RuIr (P4/mmm) by PBE -> energy of formation -0.03 eV per atom
K2NiF4-type strontium orthostannate (I4/mmm), (110) biaxial strain, ε = -1.6% by PBEsol -> mean electron mass 0.36 electron masses
Cd₂Zn₂SeSTe₂ (P3m1) by PBEsol -> mean electron mass 0.09 electron masses
YLuAl₂O₆ (I4̄2m) by PBE -> hole mass (harmonic mean over directions) 1.068 m_e